First-principles data

## monoclinic Er₃CoSi₃ (C2/m), (20-1) surface plane, terminated by Er over Er₂Si
r2SCAN meta-GGA results
remark: 4f moments left out
moment within spheres of topmost atoms (Co): 1.09 μB

## orthorhombic Sc₅Ge₂Te₂ (Cmce), (100) surface plane, terminated by Te over 2 Sc
r2SCAN meta-GGA results
moment within spheres of topmost atoms (Sc): 0.28 μB

## tetragonal K₂NaNiF₆ (I4/mmm), (110) surface plane, terminated by a half layer of K over F
r²SCAN+U results
moment within spheres of topmost atoms (Ni): 0.91 μB

## tetragonal CoIr₃ (I4/mmm), (112) surface plane, terminated by CoIr₃ over CoIr₃
r2SCAN meta-GGA results
moment within spheres of topmost atoms (Co): 2.16 μB

## triclinic C₂₄H₃₂CuN₄O₆ (P-1), (011) surface plane, terminated by 2 H (out of C₂H₃) over O, H (out of 3 H), 2 H (out of 3 H), 2 H, C, N, C₂H (out of C₂H₃) and 2 C
r²SCAN+rVV10 results
moment within spheres of topmost atoms (Cu): 0.66 μB

## Fe5Co (P-3m1), (10-10) surface, ending in 2 Fe over FeCo
r2SCAN meta-GGA results
moment within spheres of topmost atoms (Fe): 3.04 μB
moment within spheres of topmost atoms (Co): 1.96 μB

## Mn2As2O7 (C2/m), (110) surface, ending in 2 O over Mn
r²SCAN+U results
moment within spheres of topmost atoms (Mn): 4.12 μB

## hexagonal HfFeGe (P-62m), (10-10) surface plane, terminated by Hf over Ge
r2SCAN meta-GGA results
moment within spheres of topmost atoms (Fe): 2.90 μB